Simulation summary

compound; symmetry; case; method; remark; result; experimental value
LaBiScAlO6; I-4; -; DFT-PBEsol; -; hole mass (harmonic mean over directions) 1.199 m_e; -
tetragonal indium bismuthide (InBi); P4/nmm, #129; -; vdW-DF-cx; -; calculated band gap 0.00 eV; -
tetragonal tin diselenide (SnSe2); I4/m, #87; -; DFT-PBEsol; -; formation energy -0.24 eV per atom; SnSe2 (P-3m1): formation enthalpy -124.7 kJ/mol (298 K)
orthorhombic K2Ti2MnO7; P21212, #18; -; PBE+U; -; "lattice constant a 8.375 Å; lattice constant b 8.760 Å; lattice constant c 5.760 Å"; -
trigonal MoWCrN3; P3m1, #156; -; MACE-MPA-0 (machine-learned potential); -; formation energy -0.36 eV per atom; -
hexagonal Nb4C3Hf; P63/mmc, #194; +3% (0001) biaxial strain; DFT-PBEsol; -; "lattice constant a 3.216 Å; lattice constant c 24.89 Å; density 8.728 g/cm³; mean distance to the nearest neighbour 2.328 Å; shortest distance from Nb to its first shell of neighbours 2.184 Å; longest distance from Nb to its first shell of neighbours 2.262 Å"; -
NaCl-type tin monosulfide; -; -; DFT (LDA); -; formation energy -0.53 eV per atom; SnS (Pnma): formation enthalpy -100 kJ/mol, or -0.518 eV/atom (298 K)
trigonal WHfS2Te2; P3m1, #156; lattice fixed to that of WMoS2Te2; rVV10; -; density of states within about 0.2 eV of the Fermi level 0.565 states/eV per atom; -
trigonal Cd5ZnS3Se3; P3m1, #156; +1% (0001) biaxial strain; DFT-r2SCAN; -; "lattice constant a 4.226 Å; lattice constant c 20.50 Å; density 5.030 g/cm³; mean distance to the nearest neighbour 2.538 Å; shortest distance from Cd to its first shell of neighbours 2.544 Å; longest distance from Cd to its first shell of neighbours 2.660 Å"; -
La2AgInSb4; P-4m2; -; PET-MAD-S 1.6 (machine-learned potential); without LO-TO splitting; highest zone-center phonon 144 cm⁻¹; -
orthorhombic SrAl2SnO6; Imm2, #44; -; PBE+U; -; hole mass (harmonic mean over directions) 1.332 m_e; -
La4TiCAs4; P-6m2; at 2 GPa; PET-OMat-S (machine-learned potential); -; volume 31.2 Å³ per atom; -
tetragonal Sr2ZrSnO6; I4/m, #87; -; PBE0@PBE; -; calculated band gap 6.47 eV; -
orthorhombic In2AlSb3; Imm2, #44; lattice fixed to that of Ga2AlSb3; DFT-PBE; without LO-TO splitting; highest zone-center phonon 338 cm⁻¹; -
CuMnO2; C2/m; -; DFT-PBEsol; not the ground state; magnetic moment 1.00 μB per atom; -
tetragonal PbSi2N4; I-42d, #122; -; GFN1-xTB (tight binding); -; bulk modulus 135 GPa; -
monoclinic YScTaNbO8; P2, #3; uniaxial strain ∥ [001]: -3.6%, transverse dimensions constant; DFT-r2SCAN; -; "hole mass (harmonic mean over directions) 1.809 m_e; energy relative to the unstrained cell 15.41 meV/atom; uniaxial stress, positive in tension -11.08 GPa"; -
trigonal Pb3Si; P3m1, #156; -; PBE+D3; -; "density of states within about 0.2 eV of the Fermi level 0.341 states/eV per atom; shear modulus (Hill average) 10.29 GPa; Young's modulus (Hill average) 27.49 GPa; elastic constant C11 40.68 GPa; elastic constant C12 20.18 GPa; elastic constant C13 19.35 GPa"; -
Ni3Fe; Pmmn; -; DFT (LDA); doubtful: it includes the strain energy of another functional's geometry; energy relative to the R-3m structure -55.09 meV/atom; -
tetragonal Ge3S2Se; I4/mmm, #139; -; DFT-PBEsol; -; lowest optical phonon at the zone centre (negative if imaginary) -93.15 cm⁻¹; -
delafossite CuRhO2; -; -1.5% (0001) biaxial strain; DFT-PBEsol; doubtful; "mean electronic relative permittivity 12.41; long-wavelength refractive index (mean over directions) 3.523"; -
WMoSe4; -; isolated sheet, strained +2% along both in-plane axes; rSCAN; -; calculated band gap 1.36 eV; -
monoclinic Mg5ZnS6; C2/m, #12; uniaxial strain ∥ [100]: +2%, transverse dimensions constant; DFT-PBEsol; -; calculated smallest direct gap 2.006 eV; -
tetragonal Mn2PCl; P4mm, #99; -; DFT-PBE; -; magnetic moment 0.00 μB per atom; -
tetragonal Pb2ZrHfO6; P4mm, #99; lattice fixed to that of Pb2ZrTiO6; DFT-HSE06; -; calculated band gap 3.22 eV; -
γ-Si3N4; Fd-3m; +1.6% biaxial strain in the (110) plane; DFT-r2SCAN; -; "hole mass (harmonic mean over directions) 0.737 m_e; mean in-plane stress, positive in tension 12.38 GPa"; -
SiGe; Pmma; -; DFT-PBE; -; volume 21.9 Å³ per atom; -
K2SbNbO6; Pmm2; -2% biaxial strain in the (100) plane; PET-OMat-S (machine-learned potential); -; "energy relative to the unstrained cell 11.58 meV/atom; mean in-plane stress, positive in tension -6.953 GPa"; -
Sc2Se2Te; -; isolated sheet; DFT-HSE06; -; calculated band gap 1.02 eV; -
tetragonal Be12Ti; -; -; DFT-PBE; -; density of states within about 0.4 eV of the Fermi level 0.207 states/eV per atom; -
hexagonal WMoP2Cl2; P-6m2, #187; -; rVV10; -; density of states within about 0.2 eV of the Fermi level 0.815 states/eV per atom; -
hexagonal AlTaSe4; P-6m2, #187; under 1.5 GPa pressure; PBE+D3(BJ); -; volume 20.2 Å³ per atom; -